Simulation summary

Within HSE06 (partly with r2SCAN force constants) + T-matrix and Boltzmann transport, the boron interstitial in 3C-SiC (q = +1, defect density 1×10²⁰ cm⁻³, without phonon-carrier scattering) (remark: the same calculation in r2SCAN missed its lab check on dopants that give free carriers; the defect's scattering is probably a little low; may not be converged in the phonon mesh; from a small supercell, whose images affect the defect strongly) is found to have a phonon thermal conductivity at room temperature including only the defect's force-constant perturbation and not its mass of 328 W/(m K).